r²SCAN+rVV10 gives scandium-doped wurtzite GaN (41.7% of cation sites) with dopants filling consecutive basal planes in turn (Ga28Sc20N48 supercell, zero stress, monodomain) a piezoelectric tensor component e33 at fixed internal coordinates of -0.93 C/m2, an internal-strain contribution to the piezoelectric constant e33 of 2.03 C/m2 and a clamped-ion elastic constant C33 of 348 GPa. PBEsol predicts that an α-PbO2-type TiO2 supercell (16 formula units) containing 1 Ba on the Ti sublattice and 1 oxygen vacancy (most stable of the configurations tested, unstressed) (remark: the same calculation in r2SCAN+rVV10 missed its lab check; the rutile cell is partly reconstructed; the rutile cell can't hold a distortion that may lower it; the α-PbO2-type cell is partly reconstructed; these methods wrongly put other TiO2 phases below rutile; the α-PbO2-type cell's phonons weren't tested) has a total energy with respect to the rutile phase of -37.5 meV per formula unit. r²SCAN+rVV10 predicts that a surface W atom (bonded to 14 W; 2.2 Å below the surface's top heavy atom; one of 16 alike) of pristine W(110) has a smallest bonded W–W distance of 2.68 Å and a maximum bond distance r_max(W–W) of 3.17 Å. ωB97M-V//r²SCAN+rVV10 predicts that the reaction Zn(PEt3)* + 2 F* → Zn vacancy + ZnF2(PEt3)(g) at a top Zn atom (originally bonded to 4 F and 1 O) on fluorinated wz-ZnO(10-10), 11.9 F nm⁻² (cell area 1.34 nm²) (remark: not checked against measurements; a state may be metastable; the surface is metastable, as it has a lower form) has an etch product desorption energy of 3.22 eV. HSE06 on r²SCAN geometries predicts that an O atom (bonded to 1 In, 1 Ga and 1 Zn; 2.59 Å from the defect) at an O vacancy holding one H (charge +1; as H on metal; the missing O was bonded to 2 Ga and 1 Zn; nearest metals Ga at 1.8 Å, Zn at 2.0 Å, Ga at 2.8 Å, In at 2.9 Å and In at 3.4 Å) in InGaZnO4 (amorphous) (remark: such values missed their lab check; a learned potential made the glass; includes a lasting rearrangement of the glass) has a NQCC C_Q for ¹⁷O of 5.37 MHz. HSE06 predicts that oxygen vacancy (V_O) close to the interface between amorphous Al2O3 and amorphous InGa3Zn2O8 (6.3 Å deep in the a-InGa3Zn2O8 layer measured from interface 1, bonded to 1 Ga, 2 In and 1 Zn) (remark: one site in one model; shallow levels aren't counted; a lower structure may be missing) has a thermodynamically stable charge state for all Fermi levels in the gap of amorphous InGa3Zn2O8 of 2 e. a collision-limit estimate on CCSD(T)//PBE0-D3(BJ) predicts that the gas-phase reaction SnF(OH)3 → SnF(OH)2 + OH (remark: not checked against measurements) has a log₁₀ of the upper-bound high-pressure-limit rate coefficient in s⁻¹ at 200 °C of -23.5, a log₁₀ of the upper-bound high-pressure-limit rate coefficient in s⁻¹ at 300 °C of -16.4 and a log₁₀ of the upper-bound high-pressure-limit rate coefficient in s⁻¹ at 400 °C of -11.3. RPBE ΔSCF on r²SCAN+rVV10 geometries predicts that a Si atom (bonded to 4 O) of gaseous tris(tert-butoxy)(hydroxy)silane (Si(OH)(OtBu)3) (molecule in vacuo) has a Si 2p3/2 binding energy (referenced to the vacuum level, calibrated to one measured line) of 107.28 eV and a XPS chemical shift of Si 2p3/2 vs. Si bonded to 4 H in SiH4(g) of 0.18 eV. r²SCAN-D4/SMD//B3LYP-D4 with no outer waters predicts that the aqueous-phase substitution reaction [VO2(H2O)4]⁺ + H2O2 → [VO(O2)(H2O)4]⁺ + H2O (ligand, in any protonation state: peroxide) (remark: not checked against measurements, and ωB97M-V/SMD's mean absolute error on binding constants is 8.1 log units) has a decimal logarithm of the equilibrium constant K at 25 °C of 9.1. r²SCAN+rVV10 gives antipolar Pbca-HfO2 with 12.5% Ce on the cation sublattice and sequential dopant filling of adjacent (010) cation planes (indexed in the polar cell) (Hf28Ce4O64 supercell, zero stress) a shortest axis of the pseudocubic unit cell of 5.057 Å, an intermediate pseudo-cubic cell parameter of 5.101 Å and a long-axis lattice parameter of the pseudocubic cell of 5.255 Å. PBE0-D3(BJ)//ωB97X-D3(BJ) predicts that gaseous Mo(NtBu)⁻ (quartet, anion of: (tert-butylimido)molybdenum) has an Eel(S = 5/2) − Eel(S = 3/2) of 0.10 eV. HISS gives an As interstitial defect in diamond cubic elemental silicon (total spin moment of 0 μB in the +1 charge state and 1 μB in the 0 charge state) (remark: one vibration describes it poorly; such values missed their lab check) a SHR in charge state +1, from the geometry of charge state 0 of 22, an effective phonon energy at charge +1, +1/0 configuration coordinate of 13 meV, a SHR in charge state 0, from the geometry of charge state +1 of 29, an effective phonon energy at charge 0, +1/0 configuration coordinate of 15 meV, a spectral width of the emission at T = 0 K (e⁻ capture, initial q = +1) of 0.06 eV and a luminescence band width at 0 K for capture of a hole by the defect with charge 0 of 0.07 eV. HSE06 on r²SCAN geometries gives Te-doped GaN (P63mc, 2.08% of N sites substituted, 9.2×10²⁰ cm⁻³) (neutral dopants in a periodic supercell, undoped r2SCAN lattice parameters, without SOC) (remark: not checked against measurements) a rigid-band EF − E_CBM of the pure host at equal electron concentration of 1.159 eV and a D(EF) for rigid bands of the pure host at matched electron density of 1.6e+21 per eV per cm³. ωB97M-V//ωB97X-D3(BJ) predicts that removal of one neutral hydrogen atom from gaseous GaHBr2⁻ to leave GaBr2⁻ (remark: not checked against measurements) has a fragmentation energy at 0 K of 1.41 eV. PBEsol ΔSCF on r²SCAN+rVV10 geometries predicts that a W atom (in C10H24N3W; bonded to 3 N, and to Ru of the surface) of reacted W(NtBu)2(NMe2)2 (split into C10H24N3W (on Ru) and C2H6N (on Ru)) on pristine Ru(0001) (surface coverage 0.63 nm⁻²) (remark: its lab check passed, but had no case like this; its calibration, in a metal, may not carry over; other products may be lower; less sure for a transition metal in a compound) has a W 4f7/2 core-level binding energy (CLBE, Fermi-level reference, aligned to one measured peak) of 31.95 eV. r2SCAN gives the N–Si complex (N_i–Si_Ga) in wurtzite gallium mononitride (charge 0, Cs symmetry, local vibrational mode: the highest of 11) a harmonic frequency of 1158 1/cm, a harmonic frequency ω with nitrogen-15 substituted for the defect's nitrogen-14 atom of 1132 1/cm, a harmonic LVM frequency ω with ³⁰Si instead of ²⁸Si as the defect Si atom of 1154 1/cm and a harmonic frequency with ¹⁵N substituted for ¹⁴N at an N site 1.45 Å from the defect N atom of 1149 1/cm. r²SCAN ΔSCF on r²SCAN+rVV10 geometries gives a surface O atom (bonded to 3 Ir, and to Hf of the adsorbate; 0.1 Å above the adsorbate-free surface's top heavy atom) beside intact adsorbed HfCl4 on Ir(111), with a quarter layer of O in fcc hollows (2×2) (coverage 0.98 per nm²) (remark: its lab check passed, but had no case like this) an O 1s core-level binding energy (CLBE, Fermi-level reference, aligned to one measured peak) of 530.45 eV. PBEsol with a finer k-mesh on r²SCAN+rVV10 geometries predicts that tetragonal-phase (P4mm) PbZr0.5Ti0.5O3(001) with MoO2-terminated SrMoO3(001) top and bottom contacts shorted together (17 cation planes thick, ending in PbO, ordered alloy, cubic perovskite SrMoO3 strained to fit the film, abrupt single-domain model) (remark: the same calculation in r2SCAN+rVV10 missed its lab check; sensitive to spin; carriers spilled into the film in r2SCAN+rVV10, so barriers and fields reflect a pinned band edge, not the interface; includes any change in the interface's bonding) has a change in electron barrier height on polarisation reversal (pointing away from the electrode minus towards it) of 0.93 eV. harmonic transition-state theory on RPBE//rev-vdW-DF2 predicts that the reaction MoH2Cp2* + O* → MoH2(Cp)* + cyclo[CH(O)CHCHCHCH]* on Mo(110) precovered with 11.4 O per nm² (A = 1.75 nm²) (remark: the layer rearranges into a lower form than its reference; the layer has a lower arrangement that the search missed; the barrier may be far too high, as the path may not begin at the reactant's lowest pose; the barrier may be too low, as DFT didn't follow the whole path; DFT didn't follow the whole path; may be too fast, as any rise to the separated fragments isn't counted) has a log10 of the site-normalized forward rate constant in s⁻¹ at unit coverages, 200 °C of -2.1, a log10 of the site-normalized forward rate constant in s⁻¹ at unit coverages, 300 °C of 0.7 and a log10 of the site-normalized forward rate constant in s⁻¹ at unit coverages, 400 °C of 2.6. r²SCAN+rVV10 predicts that the reaction [C2H3O2]* + Hf(OtBu)4 → OtBu* + [C2H3O2]Hf(OtBu)3* (Hf(OtBu)4 = tetrakis(tert-butoxo)hafnium) at a full inhibitor layer of acetic acid (bound by AcOH + OH* → C2H3O2* + H2O; 6.7 per nm²) on amorphous HfO2 surface bearing 6.7 OH groups per nm² (supercell area of 1.19 nm²) (remark: not checked against measurements; from a constrained structure, not a true saddle; one patch of a glass that a learned potential made; other bonds change too) has a transition-state energy relative to the separated reactants of 0.82 eV. rev-vdW-DF2 on r²SCAN+rVV10 geometries gives single Zn atom on freestanding pristine monolayer 1T-SnS2 (remark: the same calculation in r2SCAN+rVV10 missed its lab check) an adsorption energy at the most stable site, relative to the isolated atom (positive = bound) of 0.87 eV. HSE06 gives N on C's site next to O on C's site in 4H-SiC [P63mc] (4H polytype, charge 0, spin 1/2, on the hexagonal site of C and the quasi-cubic site of C, about Cs symmetry, nucleus: Si with 3 C at 1.86 to 2.00 Å and 1 Si at 2.47 Å, 2.47 Å from the atom with the most spin) (remark: this charge is never the stable one; the isotropic part lacks core polarization) a ²⁹Si Fermi contact term of -24.4 MHz and an axial component b of the ²⁹Si hyperfine tensor (A∥ = a + 2b) of -2.13 MHz. HISS predicts that interstitial oxygen near the interface between amorphous HfO2 and the underlying amorphous InGaZnO4 (0.5 Å into the amorphous HfO2 from interface 1, bonded to 1 Hf + 1 O + 1 Zn at charge 0, bonded to 1 Hf + 1 In + 1 Zn at charge -2) (remark: one site in one model; shallow levels aren't counted; includes a wider rearrangement of the stack; its depth differs with its charge) has a stable charge state at the a-InGaZnO4 VBM of 0.00 e and a stable charge state at the CBM of amorphous InGaZnO4 of -2 e. HSE06 on r²SCAN geometries gives In-site-doped InAs (F-43m) with 6.6×10²⁰ Cd atoms per cm³ (3.7% of that sublattice) (periodic doping, neutral charge state, lattice vectors held at pristine r2SCAN+rVV10 values, SOC off) (remark: not checked against measurements) a v_doped/v_undoped (band velocity at the Fermi surface, supercell folding corrected) of 1, an unfolded-band spectral weight at kF of 95 %, a fraction of the band's weight on cadmium at the Fermi surface of 2.7 % and a Fermi-surface band character from the original atom on the dopant site, before substitution of 1.0 %.